Calculated properties

crystal & system & method & shortest Hf–Cl bond length [Å] & length of the longest hafnium–chlorine bond [Å] & shortest Hf–Pt_surf bond distance [Å] & longest Hf–Pt(surf) bond length [Å] & height above the topmost non-hydrogen atom of the adsorbate-free surface [Å] \\
\hline
Pt(111) (clean surface) & Hf atom (bonded to 4 Cl, and to 2 Pt of the surface) of intact adsorbed HfCl4, coverage 0.94 per nm² & r2SCAN+rVV10 & 2.33 & 2.51 & 2.52 & 2.95 & 2.4 \\